compound & symmetry & system & functional & remark & result \\
\hline
second transition state in the aqueous cleavage of the Si-O bond of Si(OSiH3)(CH3)2-OSiH3 (a cluster model of a low-k organosilicate) by F⁻ & - & 3 further explicit waters, etchant at 1 mol/L, associative path; at this point: Si-O breaks & ωB97M-V/SMD//B3LYP-D4 & - & Wiberg bond order (WBO) of the silicon–oxygen bond to the leaving group 0.18; central Si atomic charge (IAO) 1.72 e; charge of the departing O atom in the intrinsic atomic orbital basis -1.02 e \\
Ge_Cu at the θ-CuAl$_2$(001) (Al-terminated)/bilayer-graphene coincidence interface & - & lowest-energy site, 1 solute per 1.08 nm², 3:20 surface-cell match, 15° rotation, graphene strained 3.5% and -0.4% & r2SCAN+rVV10 & an idealized interface, with no sites tried inside the graphene & minimum Ge-Al distance from the solute 2.60 Å; minimum Ge-Cu distance from the solute 2.66 Å; Voronoi atomic volume of segregated Ge 17.6 Å³ \\
elementary step *Al(CH$_3$)$_3$I + *MoO$_2$I → *Al(CH$_3$)$_2$I + *MoO$_2$(CH$_3$)I on the Mo(111) surface & - & - & harmonic transition-state theory on r2SCAN+rVV10//rev-vdW-DF2 & the same calculation in rev-vdW-DF2 missed its lab check on barriers; the path may rise further; only an estimate, as no saddle converged & base-10 logarithm of the per-site reverse rate constant in s⁻¹ at 300 °C and unit coverages -10.5 \\
Ga1 N1 & - & complex formed by a vacancy on the gallium sublattice and a sulfur-on-nitrogen substitution, charge-state-specific ground-state geometry & DD-r2SCAN & the spin is unsure; not checked against measurements & relaxation volume at charge +1, Fermi level at the top of the valence band 10.3 Å³; ΔV$_{rel}$ (q = +1, E$_F$ = E$_C$) 16.4 Å³; linear strain dependence of the formation energy under in-plane biaxial tension on (001), defect charge +1, Fermi level pinned at the valence band edge -299 meV/%; dE^f/dε under [100] uniaxial tension, charge state +1, E$_F$ = E$_V$ -101 meV/% \\
reaction of NbCl$_5$ with Si$_2$Cl$_6$ to form Nb(SiCl$_3$)Cl$_4$ and SiCl$_4$ in the gas phase & - & - & ωB97M-V//ωB97X-D3(BJ) & - & Eckart tunnelling correction κ for the highest-energy TS at 100 °C 1; Eckart tunnelling correction κ for the highest-energy TS at 200 °C 1; Eckart tunnelling correction κ for the highest-energy TS at 300 °C 1; Eckart tunnelling correction κ for the highest-energy TS at 400 °C 1 \\
bare monoclinic HfO2(-111) & - & O atom (bonded to C and Si) of intact adsorbed Si(OEt)4, coverage 0.76 per nm² & r2SCAN on r2SCAN+rVV10 geometries & - & Bader effective charge of oxygen in the ground state -1.39 e; final-state Bader charge of O, including the core-hole charge -0.80 e; Bader electrons gained by the adsorbate upon core-hole creation (overestimates the charge transfer) 0.14 \\
Al2 Pt1 & Fm$\bar{3}$m, no. 225 & fluorite, sheared on the (111) plane in the [11$\bar{2}$] direction, all other stresses relaxed to zero & r2SCAN meta-GGA & past the first instability in r2SCAN & shear stress based on instantaneous area at a shear strain γ of 17.5% 7.93 GPa; shear stress based on instantaneous area at a shear strain γ of 21% 9.03 GPa; shear stress based on instantaneous area at a shear strain γ of 24.5% 10.2 GPa; shear stress based on instantaneous area at a shear strain γ of 28% 11.3 GPa; shear stress based on instantaneous area at a shear strain γ of 31.5% 12.8 GPa; shear stress based on instantaneous area at a shear strain γ of 33% 12.9 GPa \\
amorphous InGaZnO_x (In/Ga/Zn molar ratio 1/1/4) & - & O atom (neighbours Zn at 1.93 Å (which has 4 O), Zn at 2.04 Å (5 O), Zn at 2.05 Å (5 O), Zn at 2.14 Å (5 O); 2.7 Å from the defect) at interstitial H (charge -1; as H on metal; nearest metals Zn at 1.6 Å, Zn at 1.8 Å, Zn at 2.7 Å, Zn at 3.0 Å and Ga at 3.1 Å) & r2SCAN meta-GGA & not checked against measurements; a learned potential made the glass; usually not the lowest form at this charge; without the cell's charged background, about 0.2 eV higher per unit of positive charge; with the core hole its sign may differ & initial-state O 1s core-level binding energy shift relative to the O average in the defect-free film -0.86 eV; initial-state oxygen 1s core-electron binding energy minus that of the same atom without the defect -0.24 eV \\